formula	symmetry	system	functional	remark	result
silicon (Si)	-	B-Co pair (B_{Si}–Coᵢ), charge 0, spin 1, about C3v symmetry, nucleus: Si with 4 Si at 2.36 to 2.39 Å and 1 Co at 2.79 Å, 2.79 Å from the atom with the most spin, mean of 3 alike	r2SCAN on HSE06 geometries	-	net spin within the atom's Voronoi cell 0.002 electrons
zinc-blende GaP	F-43m	vacancy of Ga, charge 0, spin 3/2, about Td symmetry, nucleus: Ga with 4 P at 2.36 Å, 5.95 Å from the atom with the most spin, mean of 12 alike	PBEsol on HSE06 geometries	-	net spin within the atom's Voronoi cell 0.001 electrons
4H-silicon carbide	-	vacancy-H pair (V_{Si}–Hᵢ), 4H polytype, charge -2, spin 1/2, on the quasi-cubic site of Si, about C1 symmetry, nucleus: Si with 4 C at 1.83 to 1.90 Å, 1.83 Å from the atom with the most spin, the higher in isotropic coupling's size of 2 such	DD-PBE0 on HSE06 geometries	-	net spin within the atom's Voronoi cell 0.005 electrons
C	Fd-3m	Cl on C's site, charge +1, spin 1, about C2v symmetry, nucleus: Cl with 4 C at 1.69 to 2.03 Å, part of the defect, 2.03 Å from the atom with the most spin	PBEsol on HSE06 geometries	-	net spin within the atom's Voronoi cell 0.288 electrons
β-silicon nitride	-	Cr substituting for Si (Cr_{Si}), charge -2, spin 2, about Cs symmetry, nucleus: Si with 4 N at 1.64 to 1.76 Å, 2.93 Å from the atom with the most spin, mean of 2 alike	HSE06	-	net spin within the atom's Voronoi cell 0.029 electrons; s contribution to the site's PAW-sphere spin magnetisation 0.003 electrons; local p-channel spin population (PAW-sphere projection) 0.006 electrons; d contribution to the site's PAW-sphere spin magnetisation 0.006 electrons
alpha-quartz silica	-	C-H pair (C_{O}–Hᵢ), charge 0, spin 1/2, about C1 symmetry, nucleus: Si with 3 O at 1.61 to 1.62 Å and 1 C at 1.80 Å, 1.8 Å from the atom with the most spin, mean of 2 alike	PBEsol on HSE06 geometries	-	net spin within the atom's Voronoi cell 0.021 electrons
disilicon dinitride oxide (Si₂N₂O)	No. 36	O antisite on the N site (O_{N}), charge -2, spin 1/2, about C1 symmetry, nucleus: Si with 2 O at 1.71 to 1.75 Å and 2 N at 1.75 to 1.81 Å, 2.83 Å from the atom with the most spin	r2SCAN on HSE06 geometries	this charge is never the stable one	net spin within the atom's Voronoi cell 0.188 electrons
zircon (ZrSiO₄)	-	Zr vacancy (V_{Zr}), charge +1, spin 1/2, about C1 symmetry, nucleus: Si with 4 O at 1.62 to 1.63 Å, 3.47 Å from the atom with the most spin	DD-PBE0 on HSE06 geometries	the state is in doubt	net spin within the atom's Voronoi cell 0.000 electrons